Computed values

Zr₂Hf₂SeS₃Te₄, freestanding sheet by PBE (remark: doubtful: it includes the strain energy of another functional's geometry) -> E_mix (reference: HfZrSe₂Te₂ and HfZrS₂Te₂ sheets of the same type) 0.864 meV per atom